Computed values

We ran r2SCAN with hybrid band edges on amorphous Ho₀.₆Ge₀.₄O₁.₇/4H-SiC (remark: a learned potential made the glass; this method failed a lab check: barrier for electrons; 4f levels left out) and found that its electron barrier is 0.098 eV.

We ran r2SCAN+rVV10 with HSE06 band edges on a film of orthorhombic BaAg₂(011) on orthorhombic K₂PtS₂(011) (remark: this method failed a lab check: a barrier's change between two metals on one substrate) and found that its electron barrier is 0.52 eV and its hole barrier is 1.89 eV.

When a film of hexagonal tungsten diboride (0001) on ε-GaSe(0001) is calculated with r2SCAN+rVV10 with HSE06 band edges (remark: this method failed a lab check: a barrier's change between two metals on one substrate), the electron barrier is 0.97 eV and the hole barrier is 0.81 eV.

We ran r2SCAN with HSE06 band edges on TaPd₂ on a 4H-SiC(0001) substrate (remark: this method failed its lab check) and found that its electron barrier is 1.49 eV and its hole barrier is 1.65 eV.

We ran r2SCAN+rVV10 with HSE06 band edges on Pm-3m LaMg(110) on I41/amd LuVO4(100) (remark: this method failed a lab check: a barrier's change between two metals on one substrate) and found that its electron barrier is 0.38 eV and its hole barrier is 4.04 eV.

When the interface between indium(101) and yttrium oxyfluoride (0001) (rhombohedral oxyfluoride type) is calculated with r2SCAN+rVV10 with HSE06 band edges, the electron barrier is 2.77 eV.

We ran r2SCAN with hybrid band edges on amorphous MgO on AlGaAs2 (remark: a learned potential made the glass; this method failed its lab check) and found that its electron barrier is 0.803 eV and its hole barrier is 3.122 eV.

We ran r2SCAN with HSE06 band edges on palladium diarsenide on a zinc oxide (0001̄) substrate (remark: this method failed its lab check) and found that its electron barrier is 1.18 eV and its hole barrier is 1.32 eV.

We ran r2SCAN with HSE06 band edges on CrPt3 on GaN(0001) (remark: this method failed its lab check) and found that its electron barrier is 1.43 eV and its hole barrier is 1.72 eV.

We ran r2SCAN with hybrid band edges on amorphous B₀.₆Zn₀.₄O₀.₇₉N₀.₃₄/silicon (remark: a learned potential made the glass; this method failed its lab check) and found that its electron barrier is 1.732 eV and its hole barrier is 2.563 eV.

When Pa-3 PdSb2(111) on R-3c FeBO3(0001) is calculated with r2SCAN+rVV10 with HSE06 band edges (remark: this method failed a lab check: a barrier's change between two metals on one substrate), the electron barrier is 0.99 eV and the hole barrier is 2.75 eV.

We ran r2SCAN with HSE06 band edges on Nb₂Se₃ on a SiGe(110) substrate (remark: this method failed its lab check) and found that its electron barrier is 0.51 eV and its hole barrier is 0.52 eV.

When a film of cubic neodymium monoselenide (100) on trigonal CaCd₂P₂(101̄1) is calculated with r2SCAN+rVV10 with HSE06 band edges (remark: this method failed a lab check: a barrier's change between two metals on one substrate; 4f levels left out), the electron barrier is 0.17 eV and the hole barrier is 1.45 eV.

When tantalum disilicide on a CdZnTe₂(001) substrate is calculated with r2SCAN with HSE06 band edges (remark: this method failed a lab check: a barrier's change between two contacts on one III–V crystal; this method failed a lab check: a barrier's change between two nitrides or other such compounds on Si or Ge), the electron barrier is 1.08 eV and the hole barrier is 0.40 eV.

When PtSn₂ on a gallium nitride (0001) substrate is calculated with r2SCAN with HSE06 band edges (remark: this method failed its lab check), the electron barrier is 1.14 eV and the hole barrier is 2.01 eV.

We ran r2SCAN with HSE06 band edges on PtGa₂ on a cadmium selenide (101̄0) substrate (remark: this method failed a lab check: a barrier's change between two contacts on one III–V crystal; this method failed a lab check: a barrier's change between two nitrides or other such compounds on Si or Ge) and found that its electron barrier is 0.09 eV and its hole barrier is 1.32 eV.